Simulation summary

Q: What does PBEsol give for ordered ZnS0.2Te0.8 (space group Imm2) (remark: doubtful)?
A: The orientationally averaged electronic relative permittivity εr,∞ is 8.671, the orientation-averaged phonon thermal conductivity at 300 K is 8.362 W/(m·K), the isotopically pure lattice thermal conductivity κ_pure at 300 K, averaged over x, y and z is 8.600 W/(m·K) and the isotropically averaged refractive index n(λ → ∞) is 2.945.

Task: estimate the r²SCAN+D3(BJ) result for the scandium sulfide ScS2 (space group C2/m).
Answer: orientationally averaged electronic relative permittivity εr,∞ 8.011 and isotropically averaged refractive index n(λ → ∞) 2.830

Q: What does PBEsol give for Bi2CaSO3 (space group Cm)?
A: The orientationally averaged electronic relative permittivity εr,∞ is 5.471 and the isotropically averaged refractive index n(λ → ∞) is 2.339.

Task: estimate the r²SCAN+D3(BJ)-ATM result for RbSbO2 (space group C2/c).
Answer: orientationally averaged electronic relative permittivity εr,∞ 3.390 and isotropically averaged refractive index n(λ → ∞) 1.841